{"compound": "initially unpassivated silver (111) surface with nitrogen adsorbed to an areal density of 6.9 atoms/nm²", "system": "lateral cell area of 0.86 nm²", "method": "RPBE//r2SCAN+rVV10", "remark": "a rebuilt layer, which a real surface needn't reach; r2SCAN+rVV10 missed its lab check on level shifts", "work function [eV]": 5.69, "Δφ vs. the unmodified surface [eV]": 1.43}
{"compound": "initially unpassivated copper (100) surface with fluorine adsorbed to an areal density of 15.8 atoms/nm²", "system": "lateral cell area of 1.01 nm²", "method": "rev-vdW-DF2//r2SCAN+rVV10", "remark": "a rebuilt layer, which a real surface needn't reach; r2SCAN+rVV10 missed its lab check on level shifts", "work function [eV]": 6.75, "Δφ vs. the unmodified surface [eV]": 1.99}
{"compound": "initially unpassivated ruthenium (101̄0) surface with sulfur adsorbed to an areal density of 13.1 atoms/nm²", "system": "lateral cell area of 0.92 nm²", "method": "RPBE//r2SCAN+rVV10", "remark": "a rebuilt layer, which a real surface needn't reach; r2SCAN+rVV10 missed its lab check on level shifts; r2SCAN+rVV10's magnetism here may be an artefact", "work function [eV]": 5.13, "Δφ vs. the unmodified surface [eV]": 0.56}
{"compound": "orthorhombic PdSi (palladium silicide)", "space_group": "Pnma, no. 62", "system": "freestanding 1.12 nm (100) film, atomic layers: 16, termination: Si on Pd (both surfaces), as-cut outer layer spacing: 0.97 Å", "method": "RPBE on rescaled r2SCAN geometries", "remark": "this method missed its lab check on elements' work functions", "work function [eV]": 4.71}
{"compound": "cubic OsAl intermetallic", "space_group": "Pm3̄m, no. 221", "system": "freestanding 1.82 nm (111) film, 21 atomic planes, top and bottom surfaces terminated by aluminum", "method": "PBEsol on rescaled r2SCAN geometries", "remark": "this method missed its lab check on elements' work functions", "work function [eV]": 4.78}
{"compound": "acac-covered RuAl(110) with Al/Ru termination", "system": "1.77 nm² cell, acac: acetylacetonate", "method": "rev-vdW-DF2", "work function at a coverage of 0.6 per nm² [eV]": 4.58, "Bader net charge per adsorbed species (mean) at 0.6/nm² [e]": -1.65, "work function at a coverage of 1.1 per nm² [eV]": 4.34, "Bader net charge per adsorbed species (mean) at 1.1/nm² [e]": -1.66, "work function at a coverage of 1.7 per nm² [eV]": 4.13, "Bader net charge per adsorbed species (mean) at 1.7/nm² [e]": -1.66}
{"compound": "tetragonal Ru₂Al₃ intermetallic", "space_group": "I4/mmm, no. 139", "system": "freestanding 1.09 nm (110) film, thickness of 5 atomic planes", "method": "PBEsol on rescaled r2SCAN geometries", "remark": "this method missed its lab check on elements' work functions", "work function [eV]": 4.67}
{"compound": "tetragonal Pt₂Si (platinum silicide)", "space_group": "I4/mmm, no. 139", "system": "freestanding 1.29 nm (001) film, 9 atomic planes, top and bottom surfaces terminated by silicon", "method": "r2SCAN meta-GGA", "remark": "this method missed its lab check on elements' work functions", "work function [eV]": 5.01}
{"compound": "AlCl adlayer on the Rh(100) surface", "system": "simulation cell of 1.16 nm² in the surface plane", "method": "rev-vdW-DF2", "remark": "lies above a mixture of thinner and denser layers in rev-vdW-DF2", "work function at a coverage of 3.4 per nm² [eV]": 6.43, "Bader net charge per adsorbed species (mean) at 3.4/nm² [e]": 1.16, "work function at a coverage of 5.2 per nm² [eV]": 6.66, "Bader net charge per adsorbed species (mean) at 5.2/nm² [e]": 1.17, "work function at a coverage of 12.0 per nm² [eV]": 5.59, "Bader net charge per adsorbed species (mean) at 12.0/nm² [e]": 1.22}
{"compound": "hexagonal TaSi₂ (tantalum silicide)", "space_group": "P6₂22, no. 180", "system": "freestanding 0.78 nm (101̄0) film, 11-layer slab, Si-terminated on both sides, outermost Si–Si interlayer spacing 0.66 Å before relaxation", "method": "RPBE on rescaled r2SCAN geometries", "remark": "this method missed its lab check on elements' work functions", "work function [eV]": 4.40}
{"compound": "orthorhombic TiSi₂ (titanium silicide)", "space_group": "Cmcm, no. 63", "system": "freestanding 1.82 nm (110) film, 32-layer slab, Si-terminated on both sides, outermost Si–Si interlayer spacing 0.40 Å before relaxation", "method": "RPBE on rescaled r2SCAN geometries", "remark": "this method missed its lab check on elements' work functions", "work function [eV]": 4.85}
{"compound": "tetragonal Al₃Zr intermetallic", "space_group": "I4/mmm, no. 139", "system": "free-standing [100] nanowire (d = 0.62 nm), D0₂₃ structure, 7 atoms per repeat unit, composition Al₅Zr₂", "method": "PBEsol on rescaled r2SCAN geometries", "remark": "this method missed its lab check on elements' work functions", "work function [eV]": 3.97}